r²SCAN gives 1/3[-12-10](10-10) slip in hexagonal InAs [P6_3mc, no. 186] (between atomic planes 1.24 Å apart, between its closer planes) a magnitude of the slip vector of 4.311 angstrom.
r²SCAN predicts that 1/2[1-10](111) slip in cubic Ge [Fd-3m, no. 227] (in the shuffle set, with 2×10²⁰ free holes per cm³) has a magnitude of the slip vector of 4.014 angstrom.
r²SCAN gives slip by 1/6[11-2] on (111) in GaP [F-43m] (in the glide set, with 10×10²⁰ free holes per cm³) a magnitude of the slip vector of 2.226 angstrom.
r²SCAN predicts that 1/2[1-10](111) slip in cubic ZnS [F-43m, no. 216] (in the shuffle set, with 2×10²⁰ free holes per cm³) has a magnitude of the slip vector of 3.812 angstrom.
r²SCAN predicts that 1/2[1-10](111) slip in cubic ZnTe [F-43m, no. 216] (in the shuffle set, under 3% tensile strain along the plane's normal, counting the work against that constant stress) has a magnitude of the slip vector of 4.324 angstrom.
r²SCAN predicts that slip by 1/2[1-10] on (111) in Ru [Fm-3m] has a magnitude of the slip vector of 2.677 angstrom.
r²SCAN gives 1/6[11-2](111) slip in cubic Pt [Fm-3m, no. 225] (under 2% tensile biaxial strain in the plane) a magnitude of the slip vector of 1.641 angstrom.
r²SCAN predicts that 1/2[11-1](112) slip in cubic IrAl [Pm-3m, no. 221] has a magnitude of the slip vector of 2.593 angstrom.
r²SCAN predicts that slip along [001] on the (110) plane of cubic Nb [Im-3m, no. 229] has a magnitude of the slip vector of 3.304 angstrom.
r²SCAN predicts that slip along [100] on the (011) plane of tetragonal In [I4/mmm, no. 139] has a magnitude of the slip vector of 3.235 angstrom.
r²SCAN predicts that 1/6[11-2](111) slip in cubic BAs [F-43m, no. 216] (in the glide set, under 3% tensile strain along the plane's normal, counting the work against that constant stress) has a magnitude of the slip vector of 1.953 angstrom.
r²SCAN predicts that 1/2[1-10](111) slip in cubic SiC [F-43m, no. 216] (in the shuffle set, with 10×10²⁰ free holes per cm³) has a magnitude of the slip vector of 3.080 angstrom.